First-principles data

| compound | space group | lab value | theory | result |
|---|---|---|---|---|
| SrMg2Bi2 | P-3m1, no. 164 | - | r²SCAN shifted to the HSE06 gap+SOC | ordinary refractive index at 589 nm 4.16; real part of the refractive index for E ∥ c at 589 nm 3.98 |
| Li2PbHfF8 | I-4 | - | r²SCAN shifted to the HSE06 gap | ordinary refractive index at 589 nm 1.62; real part of the refractive index for E ∥ c at 589 nm 1.63 |
| FrLa2AgS4 | Cmcm, no. 63 | - | r²SCAN+rVV10 shifted to the HSE06 gap | index of refraction for a-polarized light (589 nm) 2.50; refractive index at 589 nm for light polarized along b 2.42; real part of the refractive index for E ∥ c at 589 nm 2.51 |
| BaNiPaS3 | Cmcm, no. 63 | - | r²SCAN shifted to the HSE06 gap | index of refraction for a-polarized light (589 nm) 2.77; refractive index at 589 nm for light polarized along b 2.71; real part of the refractive index for E ∥ c at 589 nm 4.25 |
| CsNaTlAs | Imm2 | - | r²SCAN+rVV10 shifted to the HSE06 gap | index of refraction for a-polarized light (589 nm) 3.48; refractive index at 589 nm for light polarized along b 2.75; real part of the refractive index for E ∥ c at 589 nm 2.46 |
| C6H12Cl2GeSe2 | Cmc21, no. 36 | - | r²SCAN+rVV10 shifted to the HSE06 gap | index of refraction for a-polarized light (589 nm) 2.34; refractive index at 589 nm for light polarized along b 1.88; real part of the refractive index for E ∥ c at 589 nm 1.94 |
| LiBiI4 | P2/m, no. 10 | - | r²SCAN+rVV10 shifted to the HSE06 gap | 589 nm refractive index for polarization 40° off the c-axis 2.64; refractive index at 589 nm for light polarized along b 2.72; refractive index n at 21° from [100] (λ = 589 nm) 2.78 |
| SrReCl6 | R-3, no. 148 | - | r²SCAN+rVV10 shifted to the HSE06 gap | ordinary refractive index at 589 nm 1.98; real part of the refractive index for E ∥ c at 589 nm 1.99 |
| Tl2CuPa2S6 | C2/m, no. 12 | - | r²SCAN+rVV10 shifted to the HSE06 gap | refractive index n at 24° from [100] (λ = 589 nm) 2.72; refractive index (589 nm, nearly ⊥ ab plane) 2.85; n(589 nm) at 26° from the b axis 3.23 |
| YMgAlS4 | Imma, no. 74 | - | r²SCAN shifted to the HSE06 gap | index of refraction for a-polarized light (589 nm) 2.40; refractive index at 589 nm for light polarized along b 2.41; real part of the refractive index for E ∥ c at 589 nm 2.39 |
| SrFeCr2O8 | C2/m, no. 12 | - | r²SCAN+U shifted to the HSE06 gap | refractive index at 589 nm nearly normal to the ac plane 1.44; 589 nm refractive index for polarization 37° off the c-axis 1.56; refractive index n at 38° from [100] (λ = 589 nm) 2.25 |
| BaCaTc2O8 | P-3m1, no. 164 | - | r²SCAN shifted to the HSE06 gap | ordinary refractive index at 589 nm 1.08; real part of the refractive index for E ∥ c at 589 nm 2.00 |
| CaWO4 | I41/amd, no. 141 | CaWO4 (I41/a): refractive index = 1.92 (single crystal, at 589 nm, in the basal plane, 298 K); CaWO4 (scheelite, I41/a): refractive index = 1.9345 (single crystal, at 589 nm, along c) | r²SCAN shifted to the HSE06 gap | ordinary refractive index at 589 nm 1.86; real part of the refractive index for E ∥ c at 589 nm 1.95 |
| CaMnO3 | Imma, no. 74 | - | r²SCAN+U shifted to the HSE06 gap | index of refraction for a-polarized light (589 nm) 2.85; refractive index at 589 nm for light polarized along b 2.90; real part of the refractive index for E ∥ c at 589 nm 2.90 |
| Mn2NbV3O12 | C2/m, no. 12 | - | r²SCAN+U shifted to the HSE06 gap | 589 nm refractive index for polarization 6° off the c-axis 2.45; refractive index at 589 nm for light polarized along b 2.45; 589 nm index of refraction with vibration direction approximately normal to (100) 2.78 |
| Ba2GeSb2 | P21/c, no. 14 | - | r²SCAN+rVV10 shifted to the HSE06 gap | refractive index n at 31° from [100] (λ = 589 nm) 3.66; 589 nm refractive index for polarization 15° off the c-axis 3.82; refractive index at 589 nm for light polarized along b 3.40 |